DFT results

Calculations on TiSnF6 [Pc] with a learned potential, harmonic, on a structure that the potential relaxed and DFT didn't yield a MLIP-predicted lowest ω_opt(Γ) (< 0 if imaginary) of 39 cm^-1, a maximum phonon frequency at Γ from a machine-learned interatomic potential (no NAC) of 702 cm^-1, a MLIP-predicted frequency of the softest cell-doubling mode (negative for an unstable mode) of -25 cm^-1, a largest imaginary phonon frequency from a machine-learning potential (given as negative, 0 if none) of -25 cm^-1 and a maximum phonon frequency (machine-learning potential) of 750 cm^-1.
Calculations on Tb2MgGeO6 [P21/c] (element: Ge) with a learned potential, harmonic, on a structure that the potential relaxed and DFT didn't yield a MLIP-predicted lowest ω_opt(Γ) (< 0 if imaginary) of 93 cm^-1, a maximum phonon frequency at Γ from a machine-learned interatomic potential (no NAC) of 711 cm^-1, a MLIP-predicted frequency of the softest cell-doubling mode (negative for an unstable mode) of 75 cm^-1, a largest imaginary phonon frequency from a machine-learning potential (given as negative, 0 if none) of 0 cm^-1, a maximum phonon frequency (machine-learning potential) of 722 cm^-1 and a first moment of the normalised phonon DOS from a machine-learned potential of 365 cm^-1.
Calculations on La4Ga6O15 [Cm] with a learned potential, harmonic, on a structure that the potential relaxed and DFT didn't yield a MLIP-predicted lowest ω_opt(Γ) (< 0 if imaginary) of 35 cm^-1, a maximum phonon frequency at Γ from a machine-learned interatomic potential (no NAC) of 782 cm^-1, a MLIP-predicted frequency of the softest cell-doubling mode (negative for an unstable mode) of -38 cm^-1, a largest imaginary phonon frequency from a machine-learning potential (given as negative, 0 if none) of -38 cm^-1 and a maximum phonon frequency (machine-learning potential) of 787 cm^-1.
With a learned potential, harmonic, on a structure that the potential relaxed and DFT didn't, we obtain for PbReO4F [P-1] a MLIP-predicted lowest ω_opt(Γ) (< 0 if imaginary) of 25 cm^-1, a maximum phonon frequency at Γ from a machine-learned interatomic potential (no NAC) of 1020 cm^-1, a MLIP-predicted frequency of the softest cell-doubling mode (negative for an unstable mode) of 7 cm^-1, a largest imaginary phonon frequency from a machine-learning potential (given as negative, 0 if none) of 0 cm^-1, a maximum phonon frequency (machine-learning potential) of 1021 cm^-1 and a first moment of the normalised phonon DOS from a machine-learned potential of 326 cm^-1.
Calculations on trifluoramine [R3m] with a learned potential, harmonic, on a structure that the potential relaxed and DFT didn't yield a MLIP-predicted lowest ω_opt(Γ) (< 0 if imaginary) of 47 cm^-1, a maximum phonon frequency at Γ from a machine-learned interatomic potential (no NAC) of 1036 cm^-1, a MLIP-predicted frequency of the softest cell-doubling mode (negative for an unstable mode) of -10 cm^-1 and a maximum phonon frequency (machine-learning potential) of 1056 cm^-1.
With a learned potential, harmonic, on a structure that the potential relaxed and DFT didn't, we obtain for Pr3HfAs2F7 [P-3c1] a MLIP-predicted lowest ω_opt(Γ) (< 0 if imaginary) of -19 cm^-1, a maximum phonon frequency at Γ from a machine-learned interatomic potential (no NAC) of 454 cm^-1, a MLIP-predicted frequency of the softest cell-doubling mode (negative for an unstable mode) of -16 cm^-1, a largest imaginary phonon frequency from a machine-learning potential (given as negative, 0 if none) of -19 cm^-1 and a maximum phonon frequency (machine-learning potential) of 464 cm^-1.
With a learned potential, harmonic, on a structure that the potential relaxed and DFT didn't, we obtain for TiMo4N3 [Cmcm] a MLIP-predicted lowest ω_opt(Γ) (< 0 if imaginary) of 83 cm^-1, a maximum phonon frequency at Γ from a machine-learned interatomic potential (no NAC) of 667 cm^-1, a MLIP-predicted frequency of the softest cell-doubling mode (negative for an unstable mode) of 39 cm^-1, a largest imaginary phonon frequency from a machine-learning potential (given as negative, 0 if none) of 0 cm^-1, a maximum phonon frequency (machine-learning potential) of 674 cm^-1 and a first moment of the normalised phonon DOS from a machine-learned potential of 339 cm^-1.
Calculations on PdCl2 [Pbam] with a learned potential, harmonic, on a structure that the potential relaxed and DFT didn't yield a MLIP-predicted lowest ω_opt(Γ) (< 0 if imaginary) of -9 cm^-1, a maximum phonon frequency at Γ from a machine-learned interatomic potential (no NAC) of 359 cm^-1, a MLIP-predicted frequency of the softest cell-doubling mode (negative for an unstable mode) of -9 cm^-1 and a maximum phonon frequency (machine-learning potential) of 375 cm^-1.
With a learned potential, harmonic, on a structure that the potential relaxed and DFT didn't, we obtain for RbSmMo2O8 [P-3m1] a MLIP-predicted lowest ω_opt(Γ) (< 0 if imaginary) of 35 cm^-1, a maximum phonon frequency at Γ from a machine-learned interatomic potential (no NAC) of 961 cm^-1, a MLIP-predicted frequency of the softest cell-doubling mode (negative for an unstable mode) of -19 cm^-1, a largest imaginary phonon frequency from a machine-learning potential (given as negative, 0 if none) of -19 cm^-1 and a maximum phonon frequency (machine-learning potential) of 967 cm^-1.
With a learned potential, harmonic, on a structure that the potential relaxed and DFT didn't, we obtain for Y4Cr2NbSbO14 [C2/m] (element: Y) a MLIP-predicted lowest ω_opt(Γ) (< 0 if imaginary) of 56 cm^-1, a maximum phonon frequency at Γ from a machine-learned interatomic potential (no NAC) of 850 cm^-1, a MLIP-predicted frequency of the softest cell-doubling mode (negative for an unstable mode) of 63 cm^-1, a largest imaginary phonon frequency from a machine-learning potential (given as negative, 0 if none) of 0 cm^-1, a maximum phonon frequency (machine-learning potential) of 862 cm^-1 and a first moment of the normalised phonon DOS from a machine-learned potential of 370 cm^-1.
Calculations on CoSnNb2O8 [C2/m] with a learned potential, harmonic, on a structure that the potential relaxed and DFT didn't yield a MLIP-predicted lowest ω_opt(Γ) (< 0 if imaginary) of 65 cm^-1, a maximum phonon frequency at Γ from a machine-learned interatomic potential (no NAC) of 822 cm^-1, a MLIP-predicted frequency of the softest cell-doubling mode (negative for an unstable mode) of 48 cm^-1, a largest imaginary phonon frequency from a machine-learning potential (given as negative, 0 if none) of 0 cm^-1, a maximum phonon frequency (machine-learning potential) of 846 cm^-1 and a first moment of the normalised phonon DOS from a machine-learned potential of 378 cm^-1.
Calculations on BiGaO3 [Cm] with a learned potential, harmonic, on a structure that the potential relaxed and DFT didn't yield a MLIP-predicted lowest ω_opt(Γ) (< 0 if imaginary) of 109 cm^-1, a maximum phonon frequency at Γ from a machine-learned interatomic potential (no NAC) of 665 cm^-1, a MLIP-predicted frequency of the softest cell-doubling mode (negative for an unstable mode) of -23 cm^-1, a largest imaginary phonon frequency from a machine-learning potential (given as negative, 0 if none) of -23 cm^-1 and a maximum phonon frequency (machine-learning potential) of 744 cm^-1.
With a learned potential, harmonic, on a structure that the potential relaxed and DFT didn't, we obtain for calcium metaborate [P63] a MLIP-predicted lowest ω_opt(Γ) (< 0 if imaginary) of 75 cm^-1, a maximum phonon frequency at Γ from a machine-learned interatomic potential (no NAC) of 1285 cm^-1, a MLIP-predicted frequency of the softest cell-doubling mode (negative for an unstable mode) of 75 cm^-1, a largest imaginary phonon frequency from a machine-learning potential (given as negative, 0 if none) of 0 cm^-1, a maximum phonon frequency (machine-learning potential) of 1363 cm^-1 and a first moment of the normalised phonon DOS from a machine-learned potential of 605 cm^-1.
Calculations on SnSe [P213] with a learned potential, harmonic, on a structure that the potential relaxed and DFT didn't yield a MLIP-predicted lowest ω_opt(Γ) (< 0 if imaginary) of -30 cm^-1, a maximum phonon frequency at Γ from a machine-learned interatomic potential (no NAC) of -30 cm^-1, a MLIP-predicted frequency of the softest cell-doubling mode (negative for an unstable mode) of 34 cm^-1, a largest imaginary phonon frequency from a machine-learning potential (given as negative, 0 if none) of -30 cm^-1 and a maximum phonon frequency (machine-learning potential) of 168 cm^-1.
With a learned potential, harmonic, on a structure that the potential relaxed and DFT didn't, we obtain for Sc2Os3Ge [P63/mmc] (element: Ge) a MLIP-predicted lowest ω_opt(Γ) (< 0 if imaginary) of 63 cm^-1, a maximum phonon frequency at Γ from a machine-learned interatomic potential (no NAC) of 292 cm^-1, a MLIP-predicted frequency of the softest cell-doubling mode (negative for an unstable mode) of 42 cm^-1, a largest imaginary phonon frequency from a machine-learning potential (given as negative, 0 if none) of 0 cm^-1, a maximum phonon frequency (machine-learning potential) of 292 cm^-1 and a first moment of the normalised phonon DOS from a machine-learned potential of 154 cm^-1.
Calculations on FeTa2O6 [P42/mnm] with a learned potential, harmonic, on a structure that the potential relaxed and DFT didn't yield a MLIP-predicted lowest ω_opt(Γ) (< 0 if imaginary) of 23 cm^-1, a maximum phonon frequency at Γ from a machine-learned interatomic potential (no NAC) of 898 cm^-1, a MLIP-predicted frequency of the softest cell-doubling mode (negative for an unstable mode) of 11 cm^-1, a largest imaginary phonon frequency from a machine-learning potential (given as negative, 0 if none) of 0 cm^-1, a maximum phonon frequency (machine-learning potential) of 900 cm^-1 and a first moment of the normalised phonon DOS from a machine-learned potential of 362 cm^-1.